DFT results

Within LDA, a (100) slab of Au3Pd8 (space group C2/m, monoclinic) (8.5 Å thin film) (remark: doubtful: it includes the strain energy of another functional's geometry) is found to have a surface energy of 2.24 J/m2.
Within HSE06, Nb2WMo4 (space group R3m) is found to have an electronic DOS in a window of about ±0.4 eV centered on the Fermi energy of 0.396 states/eV per atom.
Within PBEsol, a neutral Ga vacancy (site 3 of 3) in Ga3AlP3As (space group Pmm2) (32-atom cell) (remark: doubtful: the moment doesn't fit the electron count, so bands are partly filled on this k-mesh) is found to have a total spin moment ms of the cell of 0.718 μB and a largest on-site spin moment of 0.099 μB.
Within PBEsol, a (10-10) slab of RhLiSe2 (space group P-3m1, trigonal) (9.8 Å thin film) is found to have a surface energy of 0.86 J/m2.
Within HISS, a (100) slab of TiZrAs2Te2 (space group Imm2, orthorhombic) (5.4 Å thin film) is found to have a calculated E_gap of 0.00 eV.
Within r2SCAN+D3(BJ)-ATM, Ti substituting for Nb (site 3 of 5) in Nb2AsP (space group C2) (1 in 16) (remark: doubtful) is found to have an energy of substitution of 0.04 eV.
Within LDA, a (100) slab of AuCuLaGe2 (space group I-4m2, tetragonal) (10.7 Å thin film) (remark: doubtful: it includes the strain energy of another functional's geometry) is found to have a surface energy of 1.41 J/m2.
Ru2TaZrBa4O12 (space group R-3m, rhombohedral) was studied in r2SCAN, where its magnetic moment equals 0.15 μB per atom.
Within r2SCAN, a (10-10) slab of NbTiSi (space group P-62m, hexagonal) (11.7 Å thin film) is found to have a mean distance to the closest neighbouring atom of 2.571 angstrom, a separation of the film's two opposite outermost atomic planes of 10.25 angstrom and a shortest interatomic distance d_min of 2.495 angstrom.
Within PBEsol, a (110) slab of InTl4Br5 (space group I4/m, tetragonal) (7.3 Å thin film) is found to have a calculated direct band gap of 2.052 eV.
Se replacing S (site 1 of 4) in Mo2TaZrS8 (space group P-6m2, hexagonal) (on 1 of 32 sublattice sites) was studied in r2SCAN+D3(BJ), where its energy of substitution equals 0.58 eV.
Within HSEsol, a (010) slab of SrHN (space group Pnma, orthorhombic) (9.7 Å thin film) is found to have a calculated direct band gap of 1.897 eV.